{"compound": "SiOCH model surface of methylated a-SiO2 (2.8 Si-CH3/nm², 1.4 OH/nm²)", "system": "reaction O-H* + Si(OH)(OtBu)3 → O-Si(OtBu)3* + H2O (Si(OH)(OtBu)3 = tris(tert-butoxy)(hydroxy)silane), at a gas pressure of 10 Pa, in a 1.45 nm² simulation cell", "method": "transition-state theory on HSE06-D3(BJ)//r²SCAN+rVV10", "remark": "r2SCAN+rVV10 missed its lab check on sticking probabilities; one patch of a glass that a learned potential made; the slab may have a lower form; with estimated vibrations", "log10 of the rate constant from the adsorbed state in s⁻¹ at 250 °C": -4.4}